1. CdTiAlGa (Pmmm), (1+1) SL: rev-vdW-DF2 DOS within ~0.4 eV of E_F 0.399 states/eV per atom
2. HfFeAg4 (F-43m): HISS DOS within ~0.4 eV of E_F 0.587 states/eV per atom, spin polarization near the Fermi level -27.04 %, max. atomic spin moment m_s 3.359 Bohr magnetons
3. In2SeS (P4/nmm), 2 + 2 superlattice: SG4 volume per atom 23.0 Å³ per atom
4. SnPbSb2O4ICl (Amm2), (1+1) SL: MACE-MPA-0 (machine-learned potential) bulk modulus B 32 GPa
5. 4H-SiC: DFT-PBEsol computed energy gap 2.12 eV; vs expt.: band gap = 3.3 eV (4H)
6. In2AsP (P4/nmm), (2+2) SL: DFT-PBEsol bulk modulus B 76 GPa
7. Sc6Ru4FeCo (P4/mmm), (1+1) SL: DFT-HSE06 magnetization M 0.22 Bohr magnetons per atom
8. FeIr4ZnGa2 (P4/mmm): DFT-r2SCAN formation energy per atom -0.39 eV atom⁻¹
9. ZrSeS (R-3m), 2 + 2 superlattice: rev-vdW-DF2 volume per atom 24.1 Å³ per atom
10. BaCaSi4 (P6/mmm), (1+1) SL: PET-OMAD-S (machine-learned potential) formation energy per atom -0.40 eV atom⁻¹
11. MnCoN2 (P-4m2), (2+2) SL: PBEsol+DMFT maximum long-time d-shell magnetic moment in the paramagnetic phase 1.025 Bohr magnetons, largest equal-time local magnetic moment of any d shell 2.213 Bohr magnetons, m*/m_band 2.058
12. In4SbAs2P (Cm), (1+1) SL: DFT-r2SCAN crystal density 5.378 g/cm³, mean nearest-neighbor separation 2.634 Å, lattice parameter a 16.18 Å, unit-cell parameter b 4.354 Å, c-axis lattice parameter 7.539 Å, lattice parameter β (conventional cell) 117.6 °
13. LiLuPdGe (F-43m): DFT-PBEsol (remark: doubtful) static ε_r 27.1
14. CuCNSe (R3m): PET-OMAD-S (machine-learned potential) volume per atom 19.1 Å³ per atom
15. CrZrTaC3 (Imm2): optPBE-vdW magnetization M 0.33 Bohr magnetons per atom
16. ScSbIn2O6 (R3), 1 + 1 superlattice: vdW-DF-cx formation energy per atom -2.14 eV atom⁻¹